{"compound": "gas-phase dissociative ionization e⁻ + SnH2(NMe3) → SnH2 + NMe3⁺ + 2 e⁻", "method": "ωB97M-V//ωB97X-D3(BJ)", "remark": "not checked against measurements", "reaction threshold energy from thermochemistry at 0 K [eV]": 8.75}
{"compound": "Br₂ adsorbed on TiN(111) terminated by a NH monolayer that continues the N sublattice", "system": "coverage 1.08 per nm², reacted: split into Br (on Ti) and Br (unbound), 1 Br-Br bond opened", "method": "rev-vdW-DF2", "remark": "not checked against measurements; an idealized termination", "E_ads for reactive adsorption from the gas phase (negative if exothermic) [eV]": -2.10}
{"compound": "gas-phase reaction SbH2(iPr) → SbH + C3H8", "method": "transition-state theory on ωB97M-V//PBE0-D3(BJ)", "remark": "not checked against measurements; the products need a change of spin", "log10[k∞(200 °C)/s⁻¹]": -6.2, "log10[k∞(300 °C)/s⁻¹]": -2.8, "log10[k∞(400 °C)/s⁻¹]": -0.3}
{"compound": "TiSi₂", "space_group": "Fddd", "system": "freestanding 1.07-nm-thick (001)-oriented thin film, with a the shortest axis and c the longest, 5 atomic layers, with 5.1 H atoms/nm² adsorbed in an ordered layer on the top face, 300 K, current along [1-10], by projection on atomic spheres", "method": "DFT (r2SCAN)", "relative contribution of adsorbed hydrogen to the ballistic conductance [%]": 0.4, "relative contribution of atomic layer 1 from the top (titanium and silicon) to the ballistic conductance [%]": 21.0, "relative contribution of atomic layer 2 from the top (titanium and silicon) to the ballistic conductance [%]": 16.8, "relative contribution of atomic layer 3 from the top (titanium and silicon) to the ballistic conductance [%]": 17.3, "relative contribution of atomic layer 4 from the top (titanium and silicon) to the ballistic conductance [%]": 15.8, "relative contribution of atomic layer 5 from the top (titanium and silicon) to the ballistic conductance [%]": 28.8}